First-principles data

NaLiB2C2 (P-6m2) (+1% uniaxial strain along [0001]) was studied in MS2, where its electron effective mass equals 1.15 electron masses.
SbNSe (P21/c) (+2% biaxial strain in the (001) plane, other dimensions held) was studied in rev-vdW-DF2 (remark: doubtful), where its electron effective mass equals 0.73 electron masses.
IrSbSe (P2<sub>1</sub>/c, monoclinic) was studied in PBEsol (remark: doubtful: the gap is so narrow that the bands may be inverted), where its electron effective mass equals 0.60 electron masses.
Within HSE06, vacancy-ordered double perovskite cesium tellurium bromide is found to have an electron effective mass of 0.48 electron masses.
the scandium gallium nitride Sc<sub>3</sub>Ga<sub>2</sub>N<sub>5</sub> (I-4m2, tetragonal) was studied in r2SCAN, where its electron effective mass equals 0.85 electron masses.
WTeO<sub>6</sub> (P3, trigonal) was studied in r2SCAN, where its electron effective mass equals 0.74 electron masses.
Mg<sub>2</sub>ZrTiNi<sub>4</sub>Bi<sub>4</sub> (I-4, tetragonal) was studied in PBEsol (remark: doubtful: the gap is so narrow that the bands may be inverted), where its electron effective mass equals 1.02 electron masses.
Within rev-vdW-DF2, PN9 (R-3) is found to have an electron effective mass of 2.07 electron masses.
KAsSn<sub>2</sub>O<sub>6</sub> (Amm2, orthorhombic) (at 6 gigapascals) was studied in PBEsol, where its electron effective mass equals 0.41 electron masses.
In<sub>2</sub>HfBr<sub>2</sub>I<sub>4</sub> (C2/m, monoclinic) (-1.5% (100) biaxial strain) was studied in HSE06 (remark: doubtful), where its electron effective mass equals 1.02 electron masses.
WMoSSe<sub>3</sub> (Pm, monoclinic) (-0.8% axial strain in the [010] direction) was studied in GFN1-xTB (tight binding) (remark: doubtful: it relaxed to a cell whose proportions differ from the given one's by over 8%), where its electron effective mass equals 0.78 electron masses.
Within HSE06, the scandium manganese bromide ScMnBr<sub>5</sub> (C2/c, monoclinic) (remark: doubtful) is found to have an electron effective mass of 2.29 electron masses.